DFT results

GGA-PBE predicts that a Sn_Al center in In2GaAlO6 in P-6m2 (on 1 of 4 sublattice sites) has an a-axis length of 3.368 angstrom, a lattice constant c of 12.24 angstrom, an average nearest-neighbor distance at the 5-coordinate dopant site of 2.065 angstrom and a change in average atomic volume of 3.380 %.